First-principles data

Formula, Method, Remark, Result
B (112̄0) on TiNiSn (110), r2SCAN+rVV10, -, work of separation 2.82 J m⁻²; shortest nearest-neighbour distance across the interface 2.03 Å; interfacial dipole shift 0.122 eV
film of monoclinic MoO₂ (100) on trigonal GeO₂ (101̄0), r2SCAN+rVV10 with HSE06 band edges, this method failed a lab check: a barrier's change between two metals on one substrate, φBn 0.872 eV; φBp 4.56 eV